Within r²SCAN, a N_Si-Va_Si pair in diamond cubic silicon (charge 0, Cs symmetry, local vibrational mode: the 2nd highest of 2) is found to have an isotope shift of the harmonic wavenumber (¹⁵N in place of ¹⁴N at the defect's N) of -17.7 cm-1 and an isotope shift of the harmonic wavenumber (³⁰Si in place of ²⁸Si at a Si 1.84 Å from the defect's N) of -2.5 cm-1.
Within r²SCAN, N_i in wurtzite gallium nitride (charge -1, Cs symmetry, local vibrational mode: the 4th highest of 5, in a phonon gap) (remark: its lab check passed, but had no case like this) is found to have an isotope shift of the harmonic wavenumber (¹⁵N in place of ¹⁴N at the defect's N) of -5.2 cm-1.